crystal, space group, system, method, cleavage energy [J/m2]
Mo2S6W, Cm, "isolated sheet, layer number N = 1", MACE-MPA-0+D3(BJ) (machine-learned potential), 0.55
BiSbTe3, P21/m, "isolated sheet, layer number N = 1", PBE+D3(BJ), 0.45
Se6Sn2Ti, C2/m, "isolated sheet, 2 layers thick", PBE+D3(BJ), 0.41
Ga4In2S3Se3, Cm, "isolated sheet, 2 layers thick", PBE+D3(BJ), 0.30